DFT results

[DFT-r2SCAN] orthorhombic TiSi2 (space group Fddd, orthorhombic), freestanding 1.24-nm-thick (111)-oriented thin film, with a the shortest axis and c the longest, 20 atomic layers, both faces Si-terminated and cut 0.28 Å above the next Si layer, with 4.4 H atoms/nm² adsorbed in an ordered layer on the top face, 300 K, current along [10-1] (remark: not checked against measurements): ballistic conductance per unit width at E − EF = -0.2 eV = 6.61 G₀/nm, ballistic conductance per unit width at E − EF = -0.1 eV = 5.89 G₀/nm, ballistic conductance per unit width at E − EF = +0.1 eV = 5.31 G₀/nm, ballistic conductance per unit width at E − EF = +0.2 eV = 5.47 G₀/nm
[PBEsol on rescaled r2SCAN geometries] hexagonal Re (space group P6_3/mmc, hexagonal), freestanding 1.19-nm-thick (10-10)-oriented thin film, 10 atomic layers, both faces Re-terminated and cut 0.80 Å above the next layer, 300 K, current along [0001] (remark: not checked against measurements): ballistic conductance divided by width (Gb/W) = 16.2 G₀/nm, G_ballistic/A = 1.06 ×10¹⁵ S/m², ballistic conductance per unit area relative to bulk = 0.689, relative conductivity σ/σ_bulk (constant-τ approximation, same τ for both) = 0.442
[PBEsol on rescaled r2SCAN geometries] tetragonal ZrAl3 (space group I4/mmm, tetragonal), freestanding 1.22-nm-thick (101)-oriented thin film, D023 structure, 25 atomic layers, both faces Al-terminated and cut 0.49 Å above the next Al layer, 300 K, current along [010] (remark: not checked against measurements): ballistic conductance divided by width (Gb/W) = 6.24 G₀/nm, G_ballistic/A = 0.398 ×10¹⁵ S/m², ballistic conductance per unit area relative to bulk = 0.902, relative conductivity σ/σ_bulk (constant-τ approximation, same τ for both) = 0.364
[RPBE on rescaled r2SCAN geometries] cubic OsSi (space group Pm-3m, cubic), freestanding 0.44-nm-thick (100)-oriented thin film, 3 atomic layers, both faces Si-terminated, 300 K, current along [010] (remark: not checked against measurements): ballistic conductance per unit width at E − EF = -0.2 eV = 5.94 G₀/nm, ballistic conductance per unit width at E − EF = -0.1 eV = 4.84 G₀/nm, ballistic conductance per unit width at E − EF = +0.1 eV = 4.65 G₀/nm, ballistic conductance per unit width at E − EF = +0.2 eV = 4.43 G₀/nm
[PBEsol on rescaled r2SCAN geometries] cubic AlSc (space group Pm-3m, cubic), freestanding 4.06-nm-thick (110)-oriented thin film, 17 atomic layers, 300 K, current along [1-10] (remark: not checked against measurements): ballistic conductance per unit width at E − EF = -0.2 eV = 19.2 G₀/nm, ballistic conductance per unit width at E − EF = -0.1 eV = 18.4 G₀/nm, ballistic conductance per unit width at E − EF = +0.1 eV = 18.5 G₀/nm, ballistic conductance per unit width at E − EF = +0.2 eV = 20.5 G₀/nm
[RPBE on rescaled r2SCAN geometries] hexagonal TaSi2 (space group P6_222, hexagonal), freestanding 0.37-nm-thick (10-10)-oriented thin film, 5 atomic layers, both faces Si-terminated and cut 0.66 Å above the next Si layer, 300 K, current along [0001] (remark: not checked against measurements): ballistic conductance per unit width at E − EF = -0.2 eV = 2.24 G₀/nm, ballistic conductance per unit width at E − EF = -0.1 eV = 2.24 G₀/nm, ballistic conductance per unit width at E − EF = +0.1 eV = 2.12 G₀/nm, ballistic conductance per unit width at E − EF = +0.2 eV = 1.95 G₀/nm
[DFT-r2SCAN] cubic W (space group Im-3m, cubic), freestanding 1.12-nm-thick (110)-oriented thin film, 5 atomic layers, with 7 F atoms/nm² adsorbed in an ordered layer on the top face, 300 K, current along [001] (remark: not checked against measurements): ballistic conductance divided by width (Gb/W) = 13.7 G₀/nm, G_ballistic/A = 0.945 ×10¹⁵ S/m², ballistic conductance per unit area relative to bulk = 1.08, relative conductivity σ/σ_bulk (constant-τ approximation, same τ for both) = 0.830, ballistic conductance ratio G/G_clean (same crystallographic direction) = 0.775
[DFT-r2SCAN] tetragonal NbAs (space group I4_1md, tetragonal), freestanding 4.12-nm-thick (001)-oriented thin film, 28 atomic layers, unlike faces with the top one Nb-terminated, 300 K, current along the less conductive in-plane <100> axis (remark: not checked against measurements; magnetic here, unlike the bulk, perhaps spuriously; very sensitive to the Fermi level): ballistic conductance divided by width (Gb/W) = 7.08 G₀/nm, G_ballistic/A = 0.133 ×10¹⁵ S/m², ballistic conductance per unit area relative to bulk = 2.64, relative conductivity σ/σ_bulk (constant-τ approximation, same τ for both) = 2.14, G↑/(G↑ + G↓) in the ballistic limit (↑ = majority spin) = 50 %
[RPBE on rescaled r2SCAN geometries] cubic ZrN (space group Fm-3m, cubic), freestanding 3.04-nm-thick (111)-oriented thin film, 23 atomic layers, both faces Zr-terminated, 300 K, current along [10-1] (remark: not checked against measurements; functionals differ widely on its moments; another spin state competes): ballistic conductance per unit width at E − EF = -0.2 eV = 21.6 G₀/nm, ballistic conductance per unit width at E − EF = -0.1 eV = 21.8 G₀/nm, ballistic conductance per unit width at E − EF = +0.1 eV = 24.7 G₀/nm, ballistic conductance per unit width at E − EF = +0.2 eV = 26.8 G₀/nm
[PBEsol on rescaled r2SCAN geometries] CoSi (space group P213), free-standing 0.76 nm thick (111) film, 12 atomic layers, unlike faces with the top one Co-terminated and cut 0.71 Å above the next Si layer, with 3 Cl atoms/nm² adsorbed in an ordered layer on the top face, 300 K, current along [10-1] (remark: not checked against measurements; functionals differ widely on its moments): ballistic conductance divided by width (Gb/W) = 2.81 G₀/nm, G_ballistic/A = 0.286 ×10¹⁵ S/m², ballistic conductance per unit area relative to bulk = 3.76, relative conductivity σ/σ_bulk (constant-τ approximation, same τ for both) = 2.48, G↑/(G↑ + G↓) in the ballistic limit (↑ = majority spin) = 38 %, ballistic conductance ratio G/G_clean (same crystallographic direction) = 1.02
[RPBE on rescaled r2SCAN geometries] cubic Au (space group Fm-3m, cubic), freestanding 0.71-nm-thick (111)-oriented thin film, 3 atomic layers, with 6.8 H atoms/nm² adsorbed in an ordered layer on the top face, 300 K, current along [10-1] (remark: not checked against measurements): ballistic conductance divided by width (Gb/W) = 5.93 G₀/nm, G_ballistic/A = 0.632 ×10¹⁵ S/m², ballistic conductance per unit area relative to bulk = 0.724, relative conductivity σ/σ_bulk (constant-τ approximation, same τ for both) = 0.569, ballistic conductance ratio G/G_clean (same crystallographic direction) = 0.679